Calculated properties

Crystal; System; Theory; Remark; Result
the gas-phase addition MoO2Cl2 + HF → MoO(OH)Cl2F; -; transition-state theory with Eckart tunneling on r2SCAN-D4//ωB97X-D3(BJ); "not checked against measurements; may be far slower at low pressure"; "log₁₀[k∞(100 °C)/(cm³ molec⁻¹ s⁻¹)] -19.0; log₁₀[k∞(200 °C)/(cm³ molec⁻¹ s⁻¹)] -17.9; log₁₀[k∞(300 °C)/(cm³ molec⁻¹ s⁻¹)] -17.0; log₁₀[k∞(400 °C)/(cm³ molec⁻¹ s⁻¹)] -16.5"
amorphous SiO2 surface at a coverage of 4.1 F atoms per nm²; C atom (bonded to 2 H, N and C) of intact adsorbed BuNH2, coverage 0.69 × 10¹⁴ cm⁻²; PBEsol ΔSCF on r2SCAN+rVV10 geometries; "its lab check passed, but had no case like this; one small patch, and a learned potential made the glass; the surface is metastable, as it has a lower form"; C 1s binding energy (referenced to the vacuum level of the adsorbate-free surface, calibrated to one measured line) 292.51 eV
amorphous GaZnO_x (Ga/Zn = 1/1); "17 O atoms (those within 4 Å of the defect) at an O vacancy holding two H (charge 0; as two H on metals; the missing O was bonded to 2 Ga and 1 Zn; nearest metals Ga at 1.7 Å, Ga at 2.9 Å, Ga at 3.1 Å, Zn at 3.6 Å and Ga at 3.7 Å)"; r2SCAN meta-GGA; "not checked against measurements; a learned potential made the glass; includes a lasting rearrangement of the glass"; average initial-state O 1s BE shift vs. the same atoms in the defect-free cell 0.11 eV
adsorbed NiCl on NiSi(111) (mixed Ni/Si termination, H precoverage 2.6 nm⁻²); supercell area of 1.16 nm²; optB88-vdW//rev-vdW-DF2; "the same calculation in rev-vdW-DF2 missed its lab check on clean surfaces; the layer rearranges into a higher form than its reference, and a lower one may exist"; "ΔEf (vs. Ni(s), HCl(g), H2(g)) -1.58 eV; adsorption energy difference from the bare surface (positive if weaker) 0.33 eV"